ThAgPO (P4/nmm) by TASK => computed direct–fundamental bandgap difference (TASK) 0.31 eV
tetragonal TaO(AsO4) (P4/n, #85) by TASK => computed direct–fundamental bandgap difference (TASK) 0.22 eV
rhombohedral ScBr3 (R-3c, #167) by TASK => computed direct–fundamental bandgap difference (TASK) 0.02 eV
rhombohedral BaSn2(OH)6 (R-3, #148) by TASK => computed direct–fundamental bandgap difference (TASK) 0.83 eV
orthorhombic ZnSnF4 (Pnna, #52) by TASK => computed direct–fundamental bandgap difference (TASK) 0.00 eV
Si6As8Se3 (P31m) by TASK => computed direct–fundamental bandgap difference (TASK) 0.02 eV
Sn3W2O9 (P63/m) by TASK => computed direct–fundamental bandgap difference (TASK) 0.03 eV
trigonal NaLi5Zn3S6 (P31m, #157) by TASK => computed direct–fundamental bandgap difference (TASK) 0.00 eV
monoclinic La2TiTaO3N3 (Pc, #7) by TASK => computed direct–fundamental bandgap difference (TASK) 0.03 eV
CuPS (Pnma) by TASK => computed direct–fundamental bandgap difference (TASK) 0.16 eV
tetragonal GaN (P42/mnm, #136) by TASK => computed direct–fundamental bandgap difference (TASK) 0.00 eV
KLiNb2Se4 (P-3m1) by TASK => computed direct–fundamental bandgap difference (TASK) 0.31 eV